DFT results

| crystal | space group | system | functional | remark | result |
|---|---|---|---|---|---|
| ZrO2 | Pca21 | Ni on Zr's site | HSE06 hybrid DFT | - | transition level above valence band (+2/-1) 1.12 eV; transition level below conduction band (+2/-1) 4.39 eV; transition level above valence band (-1/-2) 1.27 eV; transition level below conduction band (-1/-2) 4.24 eV; transition level above valence band (-2/-3) 5.07 eV; transition level below conduction band (-2/-3) 0.44 eV |
| CaSeO4 | I41/a | Ca vacancy | HSE06 hybrid DFT | - | transition level above valence band (+1/0) 1.19 eV; transition level below conduction band (+1/0) 4.59 eV; transition level above valence band (0/-2) 1.62 eV; transition level below conduction band (0/-2) 4.15 eV |
| Mg3Al2Si3O12 | Ia-3d | Ce on Mg's site | HSE06 hybrid DFT | - | transition level above valence band (+2/+1) 2.57 eV; transition level below conduction band (+2/+1) 4.49 eV; transition level above valence band (+1/-1) 6.47 eV; transition level below conduction band (+1/-1) 0.59 eV |
| Hf2N2S | Immm | point defect P_{S} | HSE06 hybrid DFT | further charges may be stable | transition level above valence band (+1/-1) 0.85 eV; transition level below conduction band (+1/-1) 2.35 eV |